First-principles data

With GAM, we obtain for a substitutional Co impurity at the Ni site (Co$_{Ni}$) (site 2 of 3) in tetragonal Ti$_{4}$RuNi$_{3}$ (P4/mmm) (1 in every 12 substituted) a density of states within about 0.4 eV of the Fermi energy of 1.244 states/eV per atom, a spin polarization near the Fermi level of 1.45 %, a cell spin magnetic moment of 0.965 μ_B and a maximum site-projected spin moment of 1.323 μ_B. With DFT-PBEsol, we obtain for Pt10NiPd (Cm) a calculated E$_{gap}$ of 0.00 eV. Calculations on a substitutional Bi impurity at the Sn site (Bi$_{Sn}$) in monoclinic SnTiO$_{3}$ (Pm) (1 in every 6 substituted) with DFT (LDA) (remark: doubtful: it includes the strain energy of another functional's geometry) yield a substitution energy E$_{sub}$ of 1.20 eV. Calculations on the (101) face of tetragonal NiAu$_{2}$Zn$_{3}$ (P4/mmm) (thickness t = 8.6 Å) with DFT-r2SCAN yield a density of states within about 0.2 eV of the Fermi energy of 0.300 states/eV per atom. Calculations on the (100) face of orthorhombic AgInBi (Immm) (thickness t = 8.3 Å) with PET-OMAD-S (machine-learned potential) yield a specific surface energy of 0.66 J/m². With DFT-HSE06, we obtain for ScRu2P2 (I4/mmm) a density of states within about 0.4 eV of the Fermi energy of 0.269 states/eV per atom. With AM05, we obtain for a neutral S-on-Te antisite (S$_{Te}$) in monoclinic ordered Sn$_{0.5}$Ge$_{0.5}$S$_{0.5}$Te$_{0.5}$ (Pm) (relative to the pure elements, supercell of 32 atoms) (remark: doubtful: it includes the strain energy of another functional's geometry) an E$_{f}$ of -0.38 eV. With DFT-PBEsol, we obtain for orthorhombic LaScAl$_{4}$ (Pmma) a density of states within about 0.4 eV of the Fermi energy of 0.569 states/eV per atom. Calculations on an isolated sheet of rhombohedral vanadium trichloride (R$\bar{3}$) (1 layer thick) with DFT-r2SCAN yield an ionization potential of 6.53 eV. With r2SCAN+SOC, we obtain for Ir substituting for Rh in RhZn7 (Fm-3m) (1 in 4) a substitution energy E$_{sub}$ of 0.54 eV. With DFT-HSE06, we obtain for the (100) face of tetragonal ordered In$_{0.8}$Ga$_{0.2}$P (I$\bar{4}$) (thickness t = 9.1 Å) a calculated smallest direct gap of 1.763 eV. Measurements on bulk In0.8Ga0.2P (alloy, F-43m) find a band gap of 1.54 eV (single crystal, 300 K, direct, absorption). Calculations on a substitutional Pd impurity at the Ni site (Pd$_{Ni}$) in monoclinic Sc$_{3}$NiZn$_{2}$ (C2/m) (1 in every 4 substituted) with r2SCAN+rVV10 yield a substitution energy E$_{sub}$ of -0.91 eV.